Calculated properties

crystal	symmetry	case	theory	remark	result
CdCuLaAs₂	P3m1	-	mBEEF	-	calculated widest gap in the density of states around E_F 0.404 eV; calculated occupied-unoccupied gap 0.404 eV
ordered CdSe₀.₆Te₀.₄	I4̄m2	neutral vacancy on the Cd sublattice (site 2 of 3), 30-atom simulation cell, with respect to the elemental phases	HSE	doubtful: it includes the strain energy of another functional's geometry	defect formation enthalpy ΔH_f 4.15 eV
Co₂RbSe₂	I4/mmm	(101) face, 3.7 Å thick film	HISS	-	calculated electronic band gap 0.00 eV
GaCuPdY₃Mg₃	P6̄	Cd dopant on a Cu site, doped with 25% cadmium	GGA-PBEsol	-	DOS near E_F (about ±0.4 eV) 0.706 states/eV per atom
Sc₄Y₃N₇	Immm	neutral vacancy on the Y sublattice (site 2 of 2), 28-atom simulation cell, with respect to the elemental phases	rSCAN	doubtful: it includes the strain energy of another functional's geometry	defect formation enthalpy ΔH_f 9.74 eV
Os₂W₃Cr₃S₈	P1	-	r²SCAN	-	bulk modulus B 146 GPa
Sc3Si5	P31m	neutral H interstitial, 24-atom cell, Sc-rich	rMS-RPBEl	doubtful: it includes the strain energy of another functional's geometry	defect formation enthalpy ΔH_f 0.43 eV
SnZnY₂	P2₁/m	(010) face, 8.4 Å thick film	BEEF-vdW	-	DOS near E_F (about ±0.2 eV) 0.977 states/eV per atom